Computed values

gas-phase dissociative ionization e⁻ + SeCl(SMe) → SeCl⁺ + SMe + 2 e⁻ by B2GP-PLYP-D3(BJ)//ωB97X-D3(BJ) (remark: not checked against measurements) -> 0 K thermochemical threshold energy 11.68 eV
the gas-phase dissociative ionization e⁻ + SeMe(SiH3) → Se(SiH3) + CH3⁺ + 2 e⁻ by PBE0-D3(BJ)//ωB97X-D3(BJ) (remark: not checked against measurements) -> 0 K thermochemical threshold energy 12.62 eV
gas-phase dissociative ionization e⁻ + Ru(MeCp)2 → Ru(MeCp) + MeCp⁺ + 2 e⁻ by B2GP-PLYP-D3(BJ)//ωB97X-D3(BJ) (remark: not checked against measurements; a ground state's spin is unsure) -> 0 K thermochemical threshold energy 14.17 eV
fragmentation of a free AgH molecule into the Ag⁻ anion and atomic hydrogen upon electron capture by PBE0-D3(BJ)//ωB97X-D3(BJ) (remark: not checked against measurements) -> 0 K thermochemical threshold energy 1.05 eV